Compound & Symmetry & Case & Theory & Remark & Mean electron mass [m_e] \\
\hline
La₃Y₂LuO₉ & P3m1, trigonal & -2.25% biaxial (101̄0) strain at constant perpendicular cell length & DFT (PBEsol) & - & 1.89 \\
Cd₂BiPSe₆ & Cmc2₁, orthorhombic & - & DFT (LDA) & - & 0.69 \\
PbH₃BrClF & Pnma, orthorhombic & - & HISS & - & 1.39 \\
SiH₃F & P2₁/c, monoclinic & - & rVV10 & - & 0.79 \\
InAl2As2Sb & Cm & on the lattice of InAl2P2Sb & DFT (PBEsol) & doubtful & 0.32 \\
SrGe₂Te₃ & Immm, orthorhombic & - & DFT (PBEsol) & doubtful & 0.12 \\
GeIBr & C2/m, monoclinic & - & TASK & - & 0.43 \\
C₆H₁₀Cl₄N₄Pt & P1̄, triclinic & pressurized to 1.5 GPa & rVV10 & - & 2.48 \\